compound, system, functional, remark, result
a Si vacancy near the interface of SiO2 on relaxed Si0.5Ge0.5(001), "3.3 Å into the Si0.5Ge0.5 from interface 2, at a site bonded to 2 Ge + 2 Si", DFT-HSE06, one site in one model; a nearby site is lower; a lower state of another sort isn't counted; includes a wider rearrangement of the stack; this method missed its lab check, "energy of the 0/-1 transition level relative to the valence-band edge of Si₀.₅Ge₀.₅ 0.39 eV; (0/-1) charge transition level below the CBM of Si₀.₅Ge₀.₅ 0.54 eV; 0/-1 CTL referenced to the VBM of amorphous SiO₂ 4.64 eV; E_C − E_t (0/-1, a-SiO₂) 2.83 eV"
Si vacancy near the interface of coherently strained Si₀.₅Ge₀.₅ on a Si(001) substrate, "2.0 Å into the Si from interface 1, at a site bonded to 4 Si", HISS, one site in one model; one charge is only metastable; a nearby site is lower; a lower state of another sort isn't counted; the same calculation in HSE06 missed its lab check, energy of the +2/+1 transition level relative to the valence-band edge of Si₀.₅Ge₀.₅ -0.34 eV; energy of the +2/0 transition level relative to the valence-band edge of Si₀.₅Ge₀.₅ -0.25 eV; energy of the +1/0 transition level relative to the valence-band edge of Si₀.₅Ge₀.₅ -0.16 eV